Calculated properties

1. tetragonal Ga2S2Te in I41md, (100) face, 10.8-Å-thick slab: PBE (remark: doubtful: the cell's symmetry or starting geometry may have kept it from a lower structure) specific surface energy 0.62 J m-2
2. FeSi-type PdAl, (001) face, 7.4-Å-thick slab: PBE specific surface energy 1.36 J m-2
3. rhombohedral nickel trialuminide in R-3m, (11-20) face, 5.6-Å-thick slab: SevenNet-0 (machine-learned potential) specific surface energy 1.20 J m-2
4. rock-salt barium telluride, (110) face, 19.7-Å-thick slab: PET-MAD-S 1.6 (machine-learned potential) specific surface energy 0.59 J m-2
5. monoclinic RuRh in C2/m, (001) face, 13.8-Å-thick slab: PBE specific surface energy 2.50 J m-2
6. ZrGeO4 in Cmmm, (010) surface, 13.4 Å film: r2SCAN specific surface energy 1.19 J m-2
7. tetragonal ordered Na2S0.5Se0.5 in P4/mmm, (101) face, 15.3-Å-thick slab: PBE (remark: doubtful: it includes the strain energy of another functional's geometry) specific surface energy 0.22 J m-2
8. CaH2 in Fm-3m, (110) surface, 11.4 Å film: WC (remark: doubtful: it includes the strain energy of another functional's geometry) specific surface energy 0.63 J m-2
9. Sc3InAlN5 in I4mm, (110) surface, 8.9 Å film: PBEsol specific surface energy 1.05 J m-2
10. orthorhombic platinum silicide, (100) face, 11.1-Å-thick slab: PET-OMAD-S (machine-learned potential) specific surface energy 1.64 J m-2
11. zinc-blende aluminum phosphide, (110) face, 11.7-Å-thick slab: PBE specific surface energy 0.89 J m-2
12. antifluorite sodium telluride, (110) face, 7.8-Å-thick slab: revPBE+D3(BJ) (remark: doubtful: it includes the strain energy of another functional's geometry) specific surface energy 0.47 J m-2
13. monoclinic Co2GaAs in P21, (001) face, 14.2-Å-thick slab: PBEsol (remark: doubtful: it includes the strain energy of another functional's geometry) specific surface energy 1.45 J m-2
14. orthorhombic cerium monosilicide in Pnma, (010) face, 3.8-Å-thick slab: PBEsol specific surface energy 1.26 J m-2
15. beta-tungsten, (111) face, 4.0-Å-thick slab: PET-MAD-S 1.6 (machine-learned potential) specific surface energy 3.79 J m-2; vs experimental value: W (Im-3m): mean surface energy 2.9 J/m² (crystal-vapor)
16. W3Mo2 in C2/m, (100) surface, 7.0 Å film: PET-OMAD-S (machine-learned potential) specific surface energy 3.67 J m-2